Calculated properties

C6H4BCl3N2Se (space group C2/m) | r²SCAN+rVV10 | rigidity modulus: 4.7 GPa | tensile modulus: 12.6 GPa | Poisson ratio (ν): 0.33 | density: 2.09 g/cm3 | bulk modulus (K): 11.8 GPa | universal anisotropic index: 7.6